Computed values

gas-phase dissociative ionization e⁻ + Zr(NMe2)(OH) → Zr(NMe2) + OH⁺ + 2 e⁻
functional: CCSD(T)//ωB97X-D3(BJ)
remark: not checked against measurements; a ground state's spin is unsure
E_th (thermochemical, 0 K): 18.33 eV

the gas-phase dissociative ionization e⁻ + AlH(nPr) → AlH⁺ + nPr + 2 e⁻
functional: PBE0-D3(BJ)//ωB97X-D3(BJ)
remark: not checked against measurements
E_th (thermochemical, 0 K): 9.97 eV

gas-phase dissociative electron attachment e⁻ + Al(allyl)Me2 → AlMe2⁻ + allyl
functional: r2SCAN-D4//ωB97X-D3(BJ)
remark: not checked against measurements
E_th (thermochemical, 0 K): 1.96 eV

gas-phase ion-pair formation e⁻ + InCl3(OMe2) → InCl3⁻ + Me2O⁺ + e⁻
functional: r2SCAN-D4//ωB97X-D3(BJ)
remark: not checked against measurements
E_th (thermochemical, 0 K): 7.95 eV

the gas-phase dissociative electron attachment e⁻ + Si(OMe)3(OEt) → Si(OMe)3⁻ + OEt
functional: PBE0-D3(BJ)//ωB97X-D3(BJ)
remark: not checked against measurements; a structure keeps a stray imaginary mode
E_th (thermochemical, 0 K): 3.70 eV

electron-impact ion-pair formation from gas-phase BH(NH2) yielding BH⁺ and NH2⁻
functional: r2SCAN-D4//ωB97X-D3(BJ)
remark: not checked against measurements
E_th (thermochemical, 0 K): 14.24 eV

SiCl3⁺ + Co(CO)3 + 2e⁻ fragmentation channel of gas-phase Co(SiCl3)(CO)3 under electron impact
functional: B2GP-PLYP-D3(BJ)//ωB97X-D3(BJ)
remark: not checked against measurements; the double hybrid and the other functionals disagree; spin-contaminated
E_th (thermochemical, 0 K): 11.77 eV

gas-phase dissociative ionization e⁻ + ReO3Me → ReO3⁺ + CH3 + 2 e⁻
functional: r2SCAN-D4//ωB97X-D3(BJ)
remark: not checked against measurements
E_th (thermochemical, 0 K): 13.86 eV

the gas-phase ion-pair formation e⁻ + HfCl(OH) → Hf(OH)⁺ + Cl⁻ + e⁻
functional: PBE0-D3(BJ)//ωB97X-D3(BJ)
remark: not checked against measurements; the spin-orbit correction may lower a closed shell slightly too much
E_th (thermochemical, 0 K): 7.99 eV

OsOCl3⁺ formation from gas-phase OsOCl4 (e⁻ + OsOCl4 → OsOCl3⁺ + Cl + 2e⁻)
functional: ωB97M-V//ωB97X-D3(BJ)
remark: not checked against measurements
E_th (thermochemical, 0 K): 11.66 eV

dipolar dissociation (DD) channel e⁻ + MoClBr → Br⁻ + [MoCl]⁺ + e⁻ (gas phase)
functional: r2SCAN-D4//ωB97X-D3(BJ)
remark: not checked against measurements
E_th (thermochemical, 0 K): 8.37 eV

CrI2⁻ + I dissociation channel of electron attachment to an isolated CrI3 molecule
functional: ωB97M-V//ωB97X-D3(BJ)
remark: not checked against measurements; unsure, as CCSD(T) disagrees
E_th (thermochemical, 0 K): -1.76 eV

gas-phase dissociative ionization e⁻ + MoMeCl5 → MoCl5 + CH3⁺ + 2 e⁻
functional: ωB97M-V//ωB97X-D3(BJ)
remark: not checked against measurements; far from the other functionals
E_th (thermochemical, 0 K): 10.05 eV

gas-phase dissociative ionization e⁻ + IMe → C5H7N2 (SMILES [CH2]n1[c-][n+](C)cc1) + H⁺ + 2 e⁻, parent molecule: 1,3-dimethylimidazol-2-ylidene
functional: r2SCAN-D4//ωB97X-D3(BJ)
E_th (thermochemical, 0 K): 17.42 eV

OH⁺ + SnH2(OH) + 2e⁻ fragmentation channel of gas-phase SnH2(OH)2 under electron impact
functional: B2GP-PLYP-D3(BJ)//ωB97X-D3(BJ)
remark: not checked against measurements
E_th (thermochemical, 0 K): 16.87 eV

the gas-phase dissociative electron attachment e⁻ + ZrF3(NMe2) → ZrF2(NMe2)⁻ + F
functional: r2SCAN-D4//ωB97X-D3(BJ)
remark: not checked against measurements
E_th (thermochemical, 0 K): 6.17 eV